Formula & System & Theory & Remark & Rigid-band optical mass m*$_{opt}$ along c of the undoped crystal at matched electron density [m0] & Drude effective mass transverse to the c axis of the dopant-free host with the same number of electrons in rigid bands [m0] \\
\hline
HfS2 (P-3m1) with Br on 5.56% of the S sites (1.7×10²¹ cm⁻³) & bulk layered crystal, periodic array of neutral dopants, at the undoped r2SCAN+rVV10 lattice, no spin-orbit coupling & HSE06 on r2SCAN+rVV10 geometries & this method missed its lab check & 8.72 & 0.466 \\